Simulation summary

PBEsol ΔSCF on r2SCAN+rVV10 geometries predicts that a C atom (in C5H14OSbSeSi; bonded to 2 H, O and C) of the adsorbed product of the step O-Sb(OEt)2* + Se(SiMe3)2 → O-Sb(OEt)(Se(SiMe3))* + SiMe3(OEt) (earlier: Sb(OEt)3 binds at O-H and loses OEt as EtOH) on α-cristobalite SiO<sub>2</sub> (101) with silanol number α<sub>OH</sub> = 4.9 nm⁻² (single silanols) (coverage 0.61 per nm²) (remark: not checked against measurements; the product may have lower forms; less sure, as electrons probably drifted into a level that the hole pulls down) has a core-level C 1s binding-energy shift (relative to C bonded to 2 H, O and C in gaseous Sb(OEt)3) of 0.06 eV. HSE06 ΔSCF on r2SCAN+rVV10 geometries gives a C atom (bonded to 2 H, C and Zn) of intact adsorbed ZnEt2 on clean m-HfO<sub>2</sub>(001) (coverage 0.95 per nm²) (remark: not checked against measurements; the surface is metastable, as it has a lower form) a core-level C 1s binding-energy shift (relative to C bonded to 2 H, C and Zn in gaseous ZnEt2) of -0.31 eV.